DFT results

Q: What does PBE+D3(BJ) give for Re2W2Se7Te in P3m1?
A: The energy of formation is -0.24 eV per atom.

Task: estimate the AM05 result for GaInRb2Se4 in I-42m.
Answer: energy of formation -1.00 eV per atom

Task: estimate the GGA-PBEsol result for RuCo3Si8 in Cmmm.
Answer: energy of formation -0.51 eV per atom

Q: What does LDA give for TiSe2 in P42/nmc?
A: The energy of formation is -0.81 eV per atom.